K2Si4O9 (P63/m) | B3LYP | computed bandgap energy: 6.8 eV
ε-iron monosilicide (P213) | r²SCANh | computed bandgap energy: 0.2 eV [lab value: band gap 0.04 eV (approximate, correlated semiconductor, low-temperature gap)]
alpha-MnS (Fm-3m), on the r2SCAN structure | G0W0@HSE06 with spin-orbit coupling | computed bandgap energy: 3.5 eV
lithium tetraborate (I41cd) | HSE06 | computed bandgap energy: 7.5 eV [lab value: optical gap 7.3 eV (absorption edge)]